r2SCAN run on Mg3Co2Ru (Fd-3m), (311) surface finished: E_surf = 1.48 J/m^2